[PBEsol+DMFT] GaMn4Ta (space group F-43m), neutral Ga monovacancy, 24-atom simulation cell: maximum dynamically screened moment of a d shell in the paramagnetic state = 0.902 μ_B, largest instantaneous d-shell moment m_inst = 2.182 μ_B
[PBEsol+DMFT] CuAl2-type Cr2B: maximum dynamically screened moment of a d shell in the paramagnetic state = 0.239 μ_B, largest instantaneous d-shell moment m_inst = 1.935 μ_B
[PBEsol+DMFT] Co7Ge3Si (space group P3m1): maximum dynamically screened moment of a d shell in the paramagnetic state = 0.513 μ_B, largest instantaneous d-shell moment m_inst = 1.497 μ_B
[PBEsol+DMFT] VRh2Ga (space group I4/mmm): maximum dynamically screened moment of a d shell in the paramagnetic state = 0.567 μ_B, largest instantaneous d-shell moment m_inst = 1.871 μ_B
[PBEsol+DMFT] MnYBaS4 (space group P2_1/m), substitutional K impurity at the Ba site, substitution level 1/4: maximum dynamically screened moment of a d shell in the paramagnetic state = 3.508 μ_B, largest instantaneous d-shell moment m_inst = 3.689 μ_B
[PBEsol+DMFT] FeNaH3 (space group P6_3/mmc), substitutional Li impurity at the Fe site, substitution level 1/6: maximum dynamically screened moment of a d shell in the paramagnetic state = 2.682 μ_B, largest instantaneous d-shell moment m_inst = 2.807 μ_B
[PBEsol+DMFT] RuV2 (space group P-3m1), (10-10) surface, film 10.7 angstroms in thickness: maximum dynamically screened moment of a d shell in the paramagnetic state = 0.492 μ_B, largest instantaneous d-shell moment m_inst = 1.998 μ_B, mass enhancement m*/m = 1.335
[PBEsol+DMFT] MnGaB (space group Cmmm), (110) surface, 11.1 Å film: maximum dynamically screened moment of a d shell in the paramagnetic state = 2.454 μ_B, largest instantaneous d-shell moment m_inst = 2.901 μ_B
[PBEsol+DMFT] AuPd2Si4 (space group R-3m), (11-20) surface, film 9.7 angstroms in thickness: maximum dynamically screened moment of a d shell in the paramagnetic state = 0.024 μ_B, largest instantaneous d-shell moment m_inst = 0.786 μ_B, mass enhancement m*/m = 1.007
[PBEsol+DMFT] BiRh2MgO6 (space group R3), neutral Rh monovacancy (site 1 of 2), 40-atom simulation cell: maximum dynamically screened moment of a d shell in the paramagnetic state = 0.053 μ_B, largest instantaneous d-shell moment m_inst = 1.208 μ_B
[PBEsol+DMFT] Ni6Co6FeMn (space group P-6): maximum dynamically screened moment of a d shell in the paramagnetic state = 3.335 μ_B, largest instantaneous d-shell moment m_inst = 3.547 μ_B
[PBEsol+DMFT] WTiB2 (space group Pmc2_1), (010) surface, film 4.5 angstroms in thickness: maximum dynamically screened moment of a d shell in the paramagnetic state = 0.072 μ_B, largest instantaneous d-shell moment m_inst = 1.556 μ_B, mass enhancement m*/m = 1.041